Computed values

InGaZnO₄ in the amorphous state, O atom (bonded to 1 Ga and 2 Zn; 3.35 Å from the defect) at an O vacancy (charge 0; the missing O was bonded to 1 In, 1 Ga and 1 Zn; nearest metals Ga at 1.7 Å, Zn at 1.8 Å, In at 2.4 Å, Zn at 3.2 Å and In at 3.4 Å) / DFT (r2SCAN) (remark: not checked against measurements; a learned potential made the glass; with the core hole its sign may differ) / O 1s XPS binding energy shift (initial-state approximation) referenced to the mean of all O sites in the defect-free film -0.28 eV / O 1s binding energy shift without final-state effects, relative to the same atom in the absence of the defect -0.07 eV